Calculated properties

[DFT-PBEsol] monoclinic Hf2Ta3WSn2 in Pm, No. 6: cell volume per atom = 19.3 Å³ per atom